First-principles data

Formula  System  Method  Remark  ²H QCC (C_Q) [MHz]  ηQ
amorphous In-Ga-Zn oxide (In:Ga:Zn = 2:1:1)  H atom (neighbours Ga at 1.55 Å (which has 3 O); nearest O at 2.52 and 2.59 Å) at an O vacancy with one H 2.3 Å away (charge -1; as H on metal; the missing O was bonded to 1 In and 2 Ga; the metals nearest to the vacant site are Ga at 1.7 Å, In at 1.7 Å, Ga at 2.2 Å, Zn at 3.2 Å and In at 3.2 Å)  r2SCAN  such values missed their lab check, which had only other elements; a learned potential made the glass; it may ionize in a larger cell; metals trap two of the electrons, and in HSE06 such forms are almost never as stable as charge +1  0.081  0.06
amorphous ternary oxide containing indium and gallium in a mole ratio of 2 to 1  H atom (neighbours Ga at 1.77 Å (which has 4 O), In at 1.88 Å (5 O); nearest O at 2.21 and 2.34 Å) at interstitial H (charge -1; as H on metal; nearest metals Ga at 1.8 Å, In at 1.9 Å, Ga at 2.5 Å, Ga at 2.9 Å and Ga at 3.1 Å)  LAK on r2SCAN geometries  such values missed their lab check, which had only other elements; a learned potential made the glass; usually not the lowest form at this charge; the sign means little, as η is near 1  0.038  0.98
amorphous ternary oxide containing indium and zinc in a mole ratio of 1 to 3  H atom (neighbours Zn at 1.62 Å (which has 3 O), Zn at 1.93 Å (4 O), In at 2.22 Å (5 O); nearest O at 2.37 and 2.77 Å) at interstitial H (charge -1; as H on metal; nearest metals Zn at 1.6 Å, Zn at 1.9 Å, In at 2.2 Å, Zn at 3.0 Å and Zn at 3.1 Å)  r2SCAN  such values missed their lab check, which had only other elements; a learned potential made the glass; usually not the lowest form at this charge  0.058  0.44
amorphous Ga2O3  H atom (of a hydroxyl; nearest O at 0.976 and 2.17 Å; its O has Ga at 1.88 Å (which has 4 O), Ga at 1.94 Å (5 O)) at interstitial H (charge +1; as a hydroxyl; nearest metals Ga at 2.4 Å, Ga at 2.5 Å, Ga at 3.0 Å, Ga at 3.1 Å and Ga at 3.2 Å)  LAK on r2SCAN geometries  such values missed their lab check, which had only other elements; a learned potential made the glass  0.263  0.09
amorphous ternary oxide containing indium and gallium in a mole ratio of 3 to 1  H atom (neighbours In at 1.95 Å (which has 4 O), In at 2.07 Å (5 O), In at 2.08 Å (4 O), In at 2.43 Å (6 O); nearest O at 2.38 and 2.39 Å) at interstitial H (charge -1; as H on metal; nearest metals In at 2.0 Å, In at 2.1 Å, In at 2.1 Å, In at 2.4 Å and In at 4.0 Å)  HSE06 on r2SCAN geometries  such values missed their lab check, which had only other elements; a learned potential made the glass; usually not the lowest form at this charge; the sign means little, as η is near 1  -0.023  0.90
amorphous ternary oxide containing indium and zinc in a mole ratio of 1 to 1  H atom (of a hydroxyl; nearest O at 0.990 and 1.70 Å; its O has Zn at 2.13 Å (which has 4 O), In at 2.24 Å (6 O), In at 2.40 Å (5 O)) at interstitial H (charge +1; as a hydroxyl; nearest metals Zn at 2.2 Å, In at 2.6 Å, In at 2.7 Å, In at 2.7 Å and In at 2.9 Å)  HSE06 on r2SCAN geometries  such values missed their lab check, which had only other elements; a learned potential made the glass  0.218  0.07
amorphous In-Ga-Zn oxide (In:Ga:Zn = 1:3:6)  H atom (of a hydroxyl; nearest O at 0.975 and 2.40 Å; its O has Ga at 1.93 Å (which has 4 O), Ga at 1.98 Å (4 O)) at interstitial H (charge +1; as a hydroxyl; nearest metals Ga at 2.4 Å, Ga at 2.5 Å, Zn at 2.8 Å, In at 3.4 Å and Zn at 3.5 Å)  HSE06 on r2SCAN geometries  such values missed their lab check, which had only other elements; a learned potential made the glass  0.271  0.09
amorphous ternary oxide containing gallium and zinc in a mole ratio of 5 to 1  H atom (neighbours Zn at 1.67 Å (which has 3 O), Ga at 1.78 Å (4 O); nearest O at 2.37 and 2.56 Å) at an O vacancy holding one H (charge -1; as H on metal; the missing O was bonded to 2 Ga and 1 Zn; nearest metals Ga at 1.4 Å, Ga at 1.8 Å, Zn at 2.8 Å, Ga at 3.2 Å and Ga at 3.3 Å)  LAK on r2SCAN geometries  such values missed their lab check, which had only other elements; a learned potential made the glass; metals trap two of the electrons; the sign means little, as η is near 1  0.042  0.97
amorphous ternary oxide containing gallium and zinc in a mole ratio of 1 to 5  H atom (neighbours Ga at 1.61 Å (which has 3 O), Zn at 1.76 Å (3 O); nearest O at 2.78 and 2.82 Å) at an O vacancy holding one H (charge +1; as H on metal; the missing O was bonded to 1 Ga and 3 Zn; nearest metals Ga at 1.8 Å, Zn at 2.1 Å, Zn at 2.6 Å, Zn at 2.8 Å and Ga at 3.2 Å)  LAK on r2SCAN geometries  such values missed their lab check, which had only other elements; a learned potential made the glass  0.078  0.25
amorphous ternary oxide containing indium and gallium in a mole ratio of 1 to 5  H atom (neighbours Ga at 1.53 Å (which has 3 O), In at 2.19 Å (5 O); nearest O at 2.43 and 2.66 Å) at interstitial H (charge -1; as H on metal; nearest metals Ga at 1.5 Å, In at 2.2 Å, Ga at 2.7 Å, Ga at 3.1 Å and Ga at 3.2 Å)  HSE06 on r2SCAN geometries  such values missed their lab check, which had only other elements; a learned potential made the glass; usually not the lowest form at this charge  0.093  0.18
In2O3 (amorphous)  H atom (of a hydroxyl; nearest O at 0.969 and 3.08 Å; its O has In at 2.21 Å (which has 6 O), In at 2.24 Å (6 O), In at 2.25 Å (6 O); H at 1.64 Å) at two interstitial H from a split H2 (charge 0; as one H on metal and a hydroxyl; the metals nearest to either H are In at 1.7 Å, In at 2.7 Å, In at 2.8 Å, In at 2.9 Å and In at 3.2 Å)  LAK on r2SCAN geometries  such values missed their lab check, which had only other elements; a learned potential made the glass; includes a lasting rearrangement of the glass  0.284  0.02
amorphous indium gallium zinc oxide with an atomic ratio of In:Ga:Zn = 1:1:2  H atom (of a hydroxyl; nearest O at 0.989 and 1.68 Å; its O has Zn at 1.99 Å (which has 4 O), Zn at 2.14 Å (5 O), In at 2.26 Å (5 O)) at interstitial H (charge -1; as a hydroxyl; nearest metals Zn at 2.5 Å, Zn at 2.6 Å, Zn at 2.6 Å, Zn at 2.6 Å and In at 2.7 Å)  LAK on r2SCAN geometries  such values missed their lab check, which had only other elements; a learned potential made the glass; it may ionize in a larger cell; metals trap two of the electrons, and in HSE06 such forms are almost never as stable as charge +1; includes a lasting rearrangement of the glass  0.213  0.04
amorphous ternary oxide containing gallium and zinc in a mole ratio of 1 to 2  H atom (of a hydroxyl; nearest O at 0.970 and 2.91 Å; its O has Ga at 2.02 Å (which has 4 O), Zn at 2.03 Å (4 O), Zn at 2.24 Å (5 O); H at 1.88 Å) at an O vacancy holding two H (charge +2; as one H on metal and a hydroxyl; the missing O was bonded to 1 Ga and 3 Zn; nearest metals Ga at 1.7 Å, Zn at 2.3 Å, Zn at 2.8 Å, Zn at 3.0 Å and Zn at 3.4 Å)  r2SCAN  such values missed their lab check, which had only other elements; a learned potential made the glass  0.288  0.02
amorphous In-Ga-Zn oxide (In:Ga:Zn = 1:3:2)  H atom (of a hydroxyl; nearest O at 0.971 and 2.17 Å; its O has Zn at 2.01 Å (which has 4 O), In at 2.21 Å (5 O), Zn at 2.23 Å (4 O)) at interstitial H (charge +1; as a hydroxyl; nearest metals Zn at 2.4 Å, In at 2.5 Å, Zn at 2.6 Å, Ga at 2.8 Å and Zn at 3.5 Å)  r2SCAN  such values missed their lab check, which had only other elements; a learned potential made the glass  0.283  0.00
amorphous In-Ga-Zn oxide (In:Ga:Zn = 2:3:1)  H atom (neighbours In at 1.98 Å (which has 5 O), In at 2.13 Å (4 O), In at 2.40 Å (4 O); nearest O at 2.59 and 2.71 Å) at an O vacancy holding one H (charge +1; as H on metal; the missing O was bonded to 3 In; nearest metals In at 2.0 Å, In at 2.1 Å, In at 2.4 Å, Ga at 3.1 Å and Zn at 3.3 Å)  LAK on r2SCAN geometries  such values missed their lab check, which had only other elements; a learned potential made the glass  -0.027  0.37
amorphous In-Ga oxide (In:Ga = 1:1)  H atom (of a hydroxyl; nearest O at 0.978 and 1.93 Å; its O has Ga at 2.12 Å (which has 4 O), In at 2.15 Å (6 O), In at 2.24 Å (6 O)) at an O vacancy holding two H (charge +2; as one H on metal and a hydroxyl; the missing O was bonded to 2 In and 2 Ga; nearest metals Ga at 2.0 Å, In at 2.3 Å, Ga at 2.3 Å, In at 3.0 Å and In at 3.3 Å)  r2SCAN  such values missed their lab check, which had only other elements; a learned potential made the glass  0.254  0.01